Computed values

OsGa3 (space group No. 136), start: r²SCAN | GW (G0W0@r2SCAN) | theoretical bandgap: 1.06 eV
CuGa2AsTe2 (space group No. 119) | HSE06 | theoretical bandgap: 0.87 eV
Sr3Al2P4 (space group No. 15) | HSE06 | theoretical bandgap: 1.95 eV
Li2CoO2F (space group No. 164) | r2SCAN+U | theoretical bandgap: 2.99 eV